- RhSi [Pnma], free-standing (001) nanofilm (thickness 0.32 nm), atomic layers: 4, termination: Si on Rh (both faces), unrelaxed first interlayer spacing: 0.93 Å, temperature: 300 K, current direction: [100]: RPBE on rescaled r2SCAN geometries (remark: not checked against measurements; the relaxation wasn't fully converged; functionals differ widely on its moments) Sharvin conductance per unit width with EF shifted by -0.2 eV 2.75 G₀/nm, Sharvin conductance per unit width with EF shifted by -0.1 eV 3.35 G₀/nm, Sharvin conductance per unit width with EF shifted by +0.1 eV 4.05 G₀/nm, Sharvin conductance per unit width with EF shifted by +0.2 eV 3.89 G₀/nm
- Cu [Fm-3m], free-standing (111) nanofilm (thickness 0.62 nm), 3-monolayer film, J ∥ [10-1], 300 K: RPBE on rescaled r2SCAN geometries (remark: not checked against measurements) ballistic Landauer conductance per width 9.96 G₀/nm, ballistic conductance per unit cross-sectional area 1.21 ×10¹⁵ S/m², ballistic conductance per unit area normalised by its bulk value 1.09, conductivity normalised by its bulk value at the same constant τ 1.04
- MoSi2 [I4/mmm], free-standing (101) nanofilm (thickness 0.59 nm), 6 atomic layers thick, terminated on each side by Si 0.99 Å above the next Mo plane before relaxation, ordered top-side H adsorption at 7.4×10¹⁴ atoms/cm², [010] transport at 300 K: PBEsol on rescaled r2SCAN geometries (remark: not checked against measurements) Sharvin conductance per unit width with EF shifted by -0.2 eV 3.22 G₀/nm, Sharvin conductance per unit width with EF shifted by -0.1 eV 3.12 G₀/nm, Sharvin conductance per unit width with EF shifted by +0.1 eV 3.75 G₀/nm, Sharvin conductance per unit width with EF shifted by +0.2 eV 3.09 G₀/nm
- Ir [Fm-3m], free-standing (111) nanofilm (thickness 1.33 nm), 6-monolayer film, J ∥ [1-21], 300 K: PBEsol on rescaled r2SCAN geometries (remark: not checked against measurements) ballistic Landauer conductance per width 29.9 G₀/nm, ballistic conductance per unit cross-sectional area 1.75 ×10¹⁵ S/m², ballistic conductance per unit area normalised by its bulk value 0.863, conductivity normalised by its bulk value at the same constant τ 0.676